DFT results

When rhombohedral Mg6PtIn intermetallic in #166 is calculated with r2SCAN, the Re(ε) at 633 nm is -22 and the Im(ε) at 633 nm is 26.
When monoclinic NaGa(SeO4)2 in #12 is calculated with r2SCAN, the cell volume per atom is 13.0 Å³ per atom.
We ran r2SCAN on Fe3Co4Zn in P4/mmm and found that its mean Bader basin volume V_Bader of Fe is 10.8 Å3, its mean Bader basin volume V_Bader of Co is 11.8 Å3 and its mean Bader basin volume V_Bader of Zn is 11.1 Å3.
When tetragonal FeCo2Zn intermetallic in #123 is calculated with r2SCAN, the unscreened plasma energy of the conduction electrons is 4.18 eV, the smallest principal Drude plasma energy ħω_p is 2.51 eV, the first (lowest) plasmon energy is 14.88 eV, the αs (opaque sample) is 40 %, the T_vis of a 10 nm film is 13 % and the width of the hyperbolic frequency range is 0.00 eV.
We ran r2SCAN on orthorhombic Ag5Au6Sn intermetallic in #71 and found that its reflectance (λ = 450 nm) is 58 %, its reflectance (λ = 550 nm) is 72 %, its reflectance (λ = 633 nm) is 81 % and its reflectance (λ = 650 nm) is 82 %.
We ran r²SCAN+U on triclinic Ag2Mn3(P2O7)2 in #2 and found that its mean Bader basin volume V_Bader of Ag is 17.9 Å3, its mean Bader basin volume V_Bader of Mn is 10.4 Å3, its mean Bader basin volume V_Bader of P is 2.8 Å3 and its mean Bader basin volume V_Bader of O is 14.0 Å3.
We ran r²SCAN+rVV10 on tetragonal Pa2NiBi4 intermetallic in #115 and found that its Bi 6s-band center vs. EF (occupied states) is -11.16 eV, its number of 6p electrons per bismuth atom in filled states is 3.2 and its Bi 6p-band center vs. EF (occupied states) is -2.95 eV.
When monoclinic AgPd(SO4)2 in #12 is calculated with HSE06, the calculated minimum direct energy gap is 1.31 eV.
We ran r²SCAN+rVV10 on C8H8N2Br2 in C2/m and found that its formation enthalpy is 0.02 eV atom⁻¹.
When monoclinic C10H8Cl4O6Pb in #15 is calculated with r²SCAN + SOC, the valence-band spin splitting Δv is 0.00 meV, the spin-splitting coefficient αVB is 0.00 eV Å, the conduction-band spin splitting Δc is 0.00 meV and the spin-splitting parameter α of the conduction band is 0.00 eV Å.
When trigonal K3As2Br9 in #164 is calculated with r²SCAN+rVV10, the electron band mass is 0.34 m₀.
We ran r2SCAN on tetragonal Sc2Pt3CuSi4 (scandium platinum copper silicide) in #115 and found that its ρλ product along the least favorable axis is 13.8 ×10⁻¹⁶ Ω m².
We ran r²SCAN+U on rhombohedral Ac6NpO12 (actinium neptunium oxide) in #148 and found that its cell volume per atom is 18.2 Å³ per atom.
We ran r2SCAN on CaNi2Ge in Pmmn and found that its lightness (L*) is 77, its CIE 1976 a* coordinate is 4, its CIELAB b* is 3 and its C* value in CIELAB color space is 5.
When triclinic MoF4 (molybdenum fluoride) in #1 is calculated with r²SCAN+U+rVV10, the B0 is 45 GPa.
We ran r²SCAN+rVV10 on tetragonal Ag2MgAsSe4 in #82 and found that its interband contribution to ε2 at 0.5 eV is 0.00, its interband contribution to ε2 at 0.75 eV is 1.7, its interband contribution to ε2 at 1 eV is 6.3, its interband contribution to ε2 at 1.25 eV is 2.1, its interband contribution to ε2 at 1.5 eV is 3.8 and its interband contribution to ε2 at 2 eV is 6.5.
We ran r²SCAN shifted to the HSE06 gap on trigonal Rb3HgPd2F9 (rubidium mercury palladium fluoride) in #164 and found that its ordinary refractive index at 589 nm is 1.87 and its nc(589 nm) is 1.90.
We ran r2SCAN on orthorhombic KBa2PaO5 (potassium barium protactinium oxide) in #71 and found that its electron effective mass along a is 1.1 m₀, its effective electron mass in the b direction is 1.6 m₀ and its me* along c is 2.1 m₀.
When Sr2MgGa in P4/mmm is calculated with r2SCAN, the interband contribution to ε2 at 3 eV is 4.7 and the interband contribution to ε2 at 5 eV is 2.5.
When tetragonal YCu3Ga4 intermetallic in #123 is calculated with r2SCAN, the number of 4p electrons per gallium atom in filled states is 2.3 and the Ga 4p-band center vs. EF (occupied states) is -3.59 eV.
When SrCa2GeO in P4/mmm is calculated with HSE06, the calculated minimum direct energy gap is 0.16 eV, the calculated fundamental gap including spin–orbit effects is 0.08 eV and the calculated Eg^dir (with SOC) is 0.08 eV.
When rhombohedral Mg2Pd3Si2 (magnesium palladium silicide) in #160 is calculated with r2SCAN, the T_vis of a 10 nm film is 52 %, the width of the hyperbolic frequency range is 0.00 eV and the average interband ε₂ between 800 and 2500 nm is 28.
When orthorhombic HfNiRhPt intermetallic in #47 is calculated with r2SCAN, the mean Bader basin volume V_Bader of Hf is 11.6 Å3, the mean Bader basin volume V_Bader of Ni is 11.9 Å3, the mean Bader basin volume V_Bader of Rh is 16.3 Å3 and the mean Bader basin volume V_Bader of Pt is 18.8 Å3.
When monoclinic KIn2F8 (potassium indium fluoride) in #12 is calculated with HSE06, the calculated band-gap energy is 3.25 eV.
We ran r2SCAN on orthorhombic LaPd intermetallic in #63 and found that its absorption cross section per unit volume of a small sphere in water from 400 to 700 nm is 19 μm²/μm³ and its absorption cross section per unit volume of a small sphere in water from 700 to 1350 nm is 7.8 μm²/μm³.
When orthorhombic YTa3O9 (yttrium tantalum oxide) in #62 is calculated with r2SCAN, the mean Bader effective charge QB of Y is 2.32 e, the mean Bader effective charge QB of Ta is 3.05 e and the mean Bader effective charge QB of O is -1.27 e.
We ran r2SCAN on tetragonal Ca8H2As4O in #139 and found that its number of 1s electrons per hydrogen atom in filled states is 1.6, its occupied H 1s band center relative to the valence band maximum is -4.22 eV, its number of 4s electrons per arsenic atom in filled states is 1.8, its occupied As 4s band center relative to the valence band maximum is -9.50 eV, its number of 4p electrons per arsenic atom in filled states is 5.0 and its occupied As 4p band center relative to the valence band maximum is -1.36 eV.
We ran r2SCAN on tetragonal Ho2CoGa8 intermetallic in #123 and found that its nearest-neighbour bond length d(Co–Ga) is 2.45 Å, its dNN(Ga–Ga) is 2.54 Å and its nearest-neighbour bond length d(Ho–Ga) is 2.95 Å.
We ran r²SCAN+U on rhombohedral CeV3(BO3)4 in #155 and found that its number of 2p electrons per boron atom in filled states is 1.0, its occupied B 2p band center relative to the valence band maximum is -6.82 eV, its number of 2p electrons per oxygen atom in filled states is 4.9 and its occupied O 2p band center relative to the valence band maximum is -5.15 eV.
We ran r2SCAN on NaAsF6 in Fm-3m and found that its electron band mass is 0.90 m₀.
When Y2CuZn2 in C2/m is calculated with r2SCAN, the formation enthalpy is -0.34 eV atom⁻¹.
When cubic Cs2LiYBr6 (cesium lithium yttrium bromide) in #225 is calculated with r²SCAN+rVV10, the cell volume per atom is 32.9 Å³ per atom.